Task: estimate the MACE-MPA-0 (machine-learned potential) result for MgZn2Cd4O7 (Imm2).
Answer: B0 103 GPa

Task: estimate the DFT-PBEsol result for AlTa4C2As (P-6m2, hexagonal).
Answer: B0 214 GPa

Task: estimate the DFT-PBEsol result for Li2RbPBr6 (R-3, rhombohedral).
Answer: B0 14 GPa

Q: What does SevenNet-l3i5+D3(BJ) (machine-learned potential) give for ScAsO4 (scandium orthoarsenate) (P2/c, monoclinic)?
A: The B0 is 183 GPa.